## Si(111):F, reaction H2(g) + F* → H* + HF(g) (exchange with a surface group; the two bonds swap partners) at a surface Si atom, surface supercell of 1.15 nm²
r²SCAN+rVV10 results
remark: not checked against measurements
precursor-state adsorption energy before reaction (negative = bound): -0.03 eV
overall reaction energy, from separated reactants to separated products: 0.93 eV
E(adsorbed products) − E(separated reactants), before desorption: 0.71 eV
ΔE_des of the gaseous product: 0.22 eV

## SiH3(NMe2) adsorbed on bare α-MoO3(010), intact molecule, surface coverage 0.77 nm^-2
r²SCAN+rVV10 results
remark: the gap nearly closes, so it's sensitive to the cell and method; at best metastable, as a reacted form is lower in r2SCAN+rVV10
d_min(Si_ads···O_surf), nonbonded: 3.05 Å
largest change in Si-N bond length on adsorption: 0.022 Å
largest change in Si-H bond length on adsorption: -0.019 Å

## gas-phase reaction WO2H2 → WO2H + H
a collision-limit estimate on PBE0-D3(BJ) results
remark: not checked against measurements
log10 of the upper limit to the high-pressure-limit rate constant (s⁻¹) at 200 °C: -19.1
log10 of the upper limit to the high-pressure-limit rate constant (s⁻¹) at 300 °C: -12.7
log10 of the upper limit to the high-pressure-limit rate constant (s⁻¹) at 400 °C: -8.3

## Si2CN4 (silicon carbodiimide nitride) (Aea2, orthorhombic), As_Si
r2SCAN results
Bader charge on As for defect charge state q = +1: 2.52 e
Bader charge on As for defect charge state q = -1: 1.58 e

## perovskite SrTiO3:Hf (1 Hf_Ti per 4 f.u.), epitaxial (111) film, misfit strain 0%, P1 symmetry, a ≤ b ≤ c in pseudocubic notation
r²SCAN+rVV10 results
remark: not checked against measurements; for one orientation of the dopants
lattice parameter a: 3.935 Å
lattice constant b: 3.935 Å
c-axis length: 3.971 Å
formula-unit volume: 61.48 Å^3
average bond angle at the anions bridging octahedra: 167.9 deg
largest absolute difference between a cell angle and 90°: 0.3 deg

## amorphous Al2O3 surface bearing 7.2 OH groups per nm², reaction [C2H5O]* + MoF6 → F* + [C2H5O]MoF5 at a full inhibitor layer of ethanol (bound by EtOH + OH* → C2H5O* + H2O; 5.4 per nm²), less one molecule per cell,, 10 Pa gas pressure, 1.11 nm² cell
transition-state theory on r²SCAN+rVV10 results
remark: not checked against measurements; from a constrained structure, not a true saddle; one patch of a glass that a learned potential made; the slab has a lower form; with estimated vibrations
activation energy of the reaction from the adsorbed state, from the local Arrhenius slope at 400 °C: 0.35 eV
log10 of the attempt frequency for reaction from the adsorbed state in s⁻¹ at 400 °C: 13.2
log10(k/s⁻¹) from the adsorbed state at 400 °C: 10.6
common logarithm of the rate coefficient for the reverse process (per second) at 400 °C: 4.2
lg of the reactive collision probability at the surface at 400 °C: -1.9

## tetragonal lead(II) titanate (P4mm, tetragonal), W_Pb
r²SCAN with HSE06 band edges results
remark: spin-orbit coupling matters here, and is left out; less sure for a partly filled d or f shell; the host's gap is unsure
(4+/3+) level relative to the valence band maximum: 1.00 eV
(4+/3+) level's depth below the conduction band minimum: 2.06 eV
(3+/2+) level relative to the valence band maximum: 2.00 eV
(3+/2+) level's depth below the conduction band minimum: 1.05 eV

## InGaZnO4 quenched into the amorphous state at 270 K ps⁻¹, O atom (bonded to 2 In and 2 Zn at 1.90 to 2.28 Å) (the higher in coupling of 2 such), pristine, quenched model 6
r2SCAN results
remark: such values missed their lab check; a learned potential made the glass
oxygen-17 quadrupolar coupling C_Q: 1.34 MHz
asymmetry parameter η of the electric field gradient tensor: 0.80

## a bilayer of MoSSe (Se-Mo-S from the bottom) on WSe2 sliding from AbA BaB to AbA CbC stacking, sites lettered from the bottom, anions in capitals, strained to a common lattice
optB86b-vdW results
remark: not checked against measurements; sensitive to the choice of valence shells
areal interlayer binding energy with AbA BaB stacking order: 25.36 meV/Å^2
sliding barrier Eb from the AbA BaB state: 29.13 meV per unit cell
sliding barrier per area (initial stacking AbA BaB): 3.164 meV/Å^2
energy barrier for sliding out of the AbA CbC configuration: 2.73 meV per unit cell
peak interfacial shear stress for layers sliding out of the AbA BaB configuration: 646 MPa

## bcc W(110) / 3 atomic planes of Ta-terminated rock-salt TaN(111) / fcc Cu(111) junction, bottom layer first, near-coincidence cell with 10, 9 and 12 surface unit cells, strain no more than 4.1%, twist angles between neighbouring crystals' close-packed directions θ1 = 0°, θ2 = 29°
RPBE results
remark: the same calculation in r2SCAN missed its lab check; an idealized interface
work of adhesion of the interface between the lower W and the TaN layer: 5.69 J m⁻²
adhesion strength as work of adhesion, TaN to overlying Cu: 3.19 J m⁻²

## gas-phase reaction TiH3 → TiH2 + H
ωB97M-V//PBE0-D3(BJ) results
remark: not checked against measurements
enthalpy of bond dissociation at 298 K: 248.4 kJ mol⁻¹
reaction Gibbs energy, ΔrG, at T = 298 K and p = 1 bar: 216 kJ mol⁻¹
reaction Gibbs energy, ΔrG, at T = 500 K and p = 1 bar: 193 kJ mol⁻¹
reaction Gibbs energy, ΔrG, at T = 700 K and p = 1 bar: 170 kJ mol⁻¹

## α-cristobalite SiO2(101) with 2.4 OSiMe3 and 2.4 OH per nm², B atom (in BCl2; bonded to 2 Cl, and to C of the surface) of reacted BCl3 (split into CH3BCl2 (with CH3 from the slab, with no bond to the surface) and Cl (on Si)), coverage 0.61 per nm²
r²SCAN ΔSCF on r²SCAN+rVV10 geometries results
remark: its lab check passed, but had no case like this; one of several forms of this termination; other products may be lower; less sure, as electrons probably drifted into a level that the hole pulls down
B 1s BE (vs. E_vac of the adsorbate-free surface, one-point calibration to experiment): 197.33 eV